DFT results

With r²SCAN, we obtain for CuIrAl10 (space group Pmmm) (2 + 2 superlattice) a computed E_gap of 0.0 eV. Calculations on Hf2Nb2C2SeS (space group P3m1) (2 + 2 superlattice) with r2SCAN+rVV10 yield a computed E_gap of 0.0 eV. Calculations on cubic HfNbCr4 (space group F-43m, cubic) with PBEsol+DMFT yield a computed E_gap of 0.0 eV. Calculations on tetragonal TaVIr2 (space group P4/mmm, tetragonal) ((3+3) SL) with vdW-DF-C09 yield a computed E_gap of 0.0 eV.